Task: estimate the HSE06 result for Ca incorporated on the Al sublattice in 2H-AlN (charge +1, spin 1, about Cs symmetry, nucleus: N with 4 Al at 1.86 to 1.91 Å, 2.8 Å from the atom with the most spin, mean of 2 alike).
Answer: principal component of A(¹⁴N) with the smallest absolute value 0.42 MHz, principal component of A(¹⁴N) with the second-largest magnitude 0.43 MHz, principal ¹⁴N hyperfine coupling constant of largest magnitude 5.57 MHz and core contribution to A_iso(¹⁴N) -1.60 MHz

Q: What does HSE06 give for Al on Ga's site next to Ca on Ga's site in wurtzite GaN (P63mc) (charge 0, spin 1/2, about C1 symmetry, nucleus: N with 4 Ga at 1.92 to 1.96 Å, 2.89 Å from the atom with the most spin)?
A: The principal component of A(¹⁴N) with the smallest absolute value is 0.54 MHz, the principal component of A(¹⁴N) with the second-largest magnitude is 0.55 MHz, the principal ¹⁴N hyperfine coupling constant of largest magnitude is 10.8 MHz and the core contribution to A_iso(¹⁴N) is -3.38 MHz.